First-principles data

- gas-phase reaction AsH2(tBu) + HF → AsH(tBu)F + H2: ωB97M(2)//PBE0-D3(BJ) reaction enthalpy at 298 K -0.4 kJ/mol
- gas-phase dissociation InMe2(OH)⁺ → InMe(OH)⁺ + CH3: ωB97M-V//ωB97X-D3(BJ) (remark: not checked against measurements) dissociation energy at 0 K 0.65 eV
- O-vacancy defect near the interface between Al2O3 and Ge(001), interface no. 2, lower (001) face of Ge/amorphous Al2O3, 3.4 Å from the interface into the Al2O3, site coordinated by 3 Al: DFT-HSE06 (remark: one site in one model; one charge is only metastable; a nearby site is lower; a lower state of another sort isn't counted; includes a wider rearrangement of the stack; not converged with the cell's size; a lower structure may be missing; this method missed its lab check; includes rebonding) vertical level above valence band of Ge (charge +1 to +2) -0.10 eV, relaxation energy after the vertical transition (charge +1 to +2) 1.23 eV, mass-weighted displacement ΔQ between the charge states (+2/+1) 4.6 amu^½ Å
- gaseous B(SiH3)⁺, doublet, cation of: (silyl)boron: ωB97X-D3(BJ) zero-point energy 0.673 eV, lowest harmonic wavenumber 410 cm-1, highest harmonic wavenumber 2320 cm-1